DFT results

compound  symmetry  case  functional  remark  result
reaction of Al(C2H5)3 with CH3CH2OH to form Al(CH3CH2O)(C2H5)2 and C2H6 in the gas phase  -  -  ωB97X-D3(BJ)  -  entropy of reaction at 298 K and 1 bar -8.6 J/(mol K); ΔZPE of reaction 3.7 kJ mol⁻¹
antipolar orthorhombic (Pbca) HfO2 with Sc on 12.5% of the cation sites and compensating vacancies on 3.12% of the O sites  -  clamped to the polar phase's (111) plane at -2% biaxial strain, in its own lowest orientation, one quasi-random Hf28Sc4O62 cell  PBEsol  not checked against measurements  relative energy with respect to the ferroelectric Pca2_1 film -11.7 meV per formula unit
ZrSiO4  I41/amd  F on O's site, charge 0, spin 1/2, about Cs symmetry, nucleus: Zr with 7 O at 2.12 to 2.34 Å, with the most spin  r2SCAN on HSE06 geometries  hardly checked against measurements for such a metal; this charge is never the stable one; much of the isotropic part may be the PAW potential's error; the isotropic part is numerically unsure by about 3 MHz; the orbital term is left out, and may be large; the isotropic part lacks core polarization; in a test radical the isotropic part was over 25% off the all-electron value  isotropic ⁹¹Zr HFCC 117 MHz
amorphous indium gallium zinc oxide with an atomic ratio of In:Ga:Zn = 2:1:3  -  In atom (with a share of the trapped electrons; neighbours O at 2.07, 2.21, 2.27 and 2.46 Å; nearest metal Zn at 2.55 Å; 1.76 Å from the defect) at an O vacancy (charge 0; the missing O was bonded to 1 In and 2 Zn; nearest metals Zn at 1.2 Å, In at 1.8 Å, Zn at 2.5 Å, Zn at 3.3 Å and Zn at 3.3 Å)  r2SCAN  a learned potential made the glass  change in atomic-sphere s occupancy Δns (same atom, with the defect minus without) 0.12
free-standing (100) slab of polar orthorhombic (Pca21) HfO2 with 6 cation layers  -  polar axis c, 1×2 cell, bare, doped with 1 La for Hf and 1 F for O per 51 Å² cell, dopants in the second cation layer  PBEsol on r2SCAN+rVV10 geometries  the same calculation in r2SCAN+rVV10 missed its lab check  segregation energy relative to the film center (negative if favorable) -0.317 eV per La
Mg_Ga substituent at a Ga dangling-bond site with three N back-bonds near the SiO2/polar-Al0.25Ga0.75N interfaces  -  0.6 Å into the Al0.25Ga0.75N from interface 1, the metal face, (0001), of Al0.25Ga0.75N against SiO2  HISS  one site in one model; a metastable level in HSE06; includes a wider rearrangement of the stack; the same calculation in HSE06 missed its lab check  ε(+1/0) − E_VBM, Al0.25Ga0.75N 0.38 eV
Ta  Im-3m  randomly placed Ag atoms on Ta sites, 12.0 per 100 lattice sites  PBEsol  -  typical dNN(Ag–Ag) 3.12 Å; typical separation of Ag from its nearest Ta neighbour 2.83 Å; typical dNN(Ta–Ta) 2.78 Å
Si dangling bond bonded to two O atoms and one Si atom near the interface between SiO2 and Si(110)  -  1.4 Å into the amorphous SiO2 from interface 1, total charge 0, reaction: Si-Cl + H2O → Si-OH + HCl  HSE06  one path at one site in one model; a higher saddle may be missing; not checked against measurements  Ea (forward) 1.10 eV; reverse energy barrier 1.10 eV